compound, space group, functional, minimum hydrogen–nitrogen bond distance d_min [angstrom], minimum carbon–hydrogen bond distance d_min [angstrom], minimum carbon–nitrogen bond distance d_min [angstrom], minimum carbon–oxygen bond distance d_min [angstrom], nearest-neighbour spacing d(C–C) [angstrom], minimum oxygen–sulfur bond distance d_min [angstrom]
C₁₆H₁₄N₂O₄S, P2₁, r2SCAN+rVV10, 1.02, 1.08, 1.15, 1.22, 1.38, 1.43